Computed values

ordered AlTa0.5Nb0.5O4 [Pnc2] (under 12 GPa pressure) was studied in PBEsol, where its theoretical smallest direct gap equals 3.139 eV.
Within HSE06, AgCuSnTe3 [P21/m] (+0.8% uniaxial strain along [100]) is found to have a density of states within about 0.4 eV of the Fermi level of 0.368 states/eV per atom.
C4H12Cl2CoN20 [P4nc] was studied in TASK, where its net moment equals 0.03 μB/atom.
CrCo8 [I4/mmm] (+0.8% uniaxial deformation along [100]) was studied in SevenNet-0 (machine-learned potential), where its volume equals 10.7 Å³/atom.